DFT results

compound & system & method & working capacity ΔN [mmol/g] & percentage released [%] \\
\hline
cancrinite-type SiO$_2$ at 3 bar and 480 K & 10% SF$_6$/N$_2$ mixture, pressure swing down to 0.02 bar & the DFT code (rVV10) & 0.390 & 38.7 \\
ATS-type BPO4 at 470 K and 2 bar & 10% SF6 in N2, emptied to 0.02 bar & PBE-D4 & 0.481 & 72.9 \\